Calculated properties

## CsAg2RhF6 (space group #148), -0.8% uniaxial strain parallel to [11-20]
DFT (r2SCAN) results
remark: without LO-TO splitting
top zone-centre optical mode: 516 cm^-1